DFT results

We ran DFT (r2SCAN) on NbRh (Pmma) and found that its average vacancy-set energy is 2.03 eV.
We ran DFT (r2SCAN) on cubic BaPtSi (P213, #198) and found that its average vacancy-set energy is 2.20 eV.